| Crystal | Case | Theory | Remark | Result |
|---|---|---|---|---|
| a-HfO2 with a surface OH coverage of 6.7 per nm² | reaction O-H* + HfCl4 → O-HfCl3* + HCl at a full inhibitor layer of butyl(dimethylamino)dimethylsilane (bound by SiMe2(nBu)(NMe2) + H* → SiC6H15* + C2H7N; 2.5 per nm²), in-plane cell area 1.19 nm², pressure of the gas 10 Pa | transition-state theory on optB88-vdW//r²SCAN+rVV10 | not checked against measurements; from a constrained structure, not a true saddle; one patch of a glass that a learned potential made; the top may be a constrained point on the way into the layer; with estimated vibrations | log10[k(250 °C)/s⁻¹] for the adsorbed precursor state reacting -6.6 |
| clean ruthenium (0001) surface | reaction [C4H9S]* + SiH2(NEt2)2 → NEt2* + [C4H9S]SiH2(NEt2) (SiH2(NEt2)2 = bis(diethylamino)silane) at a full inhibitor layer of butanethiol (bound by BuSH → C4H9S* + ½ H2; 5.7 per nm²), less one molecule per cell,, in-plane cell area 1.57 nm², pressure of the gas 10 Pa | transition-state theory on optB88-vdW//r²SCAN+rVV10 | not checked against measurements; from a constrained structure, not a true saddle; with estimated vibrations | log10[k(250 °C)/s⁻¹] for the adsorbed precursor state reacting -25.1 |
| clean copper (111) surface | reaction Si2Cl6 → Si(SiCl3)Cl2* + Cl* at a full inhibitor layer of aniline (bound by aniline → C6H6N* + ½ H2; 5.4 per nm²), in-plane cell area 1.48 nm², pressure of the gas 10 Pa | transition-state theory on optB88-vdW//r²SCAN+rVV10 | not checked against measurements; a surface atom is drawn up, over an unknown barrier; from a constrained structure, not a true saddle; its electronic state is in doubt; with estimated vibrations | log10[k(400 °C)/s⁻¹] for the adsorbed precursor state reacting -8.1 |
| clean tungsten (110) surface | reaction Mo(NtBu)2(NMe2)2 → Mo(NtBu)(NMe2)2* + NtBu* (Mo(NtBu)2(NMe2)2 = bis(tert-butylimido)bis(dimethylamido)molybdenum) at a full inhibitor layer of aniline (bound by aniline → C6H6N* + ½ H2; 2.7 per nm²), less one molecule per cell,, in-plane cell area 1.48 nm², pressure of the gas 10 Pa | transition-state theory on optB88-vdW//r²SCAN+rVV10 | not checked against measurements; from a constrained structure, not a true saddle; with estimated vibrations | log10[k(250 °C)/s⁻¹] for the adsorbed precursor state reacting -13.7 |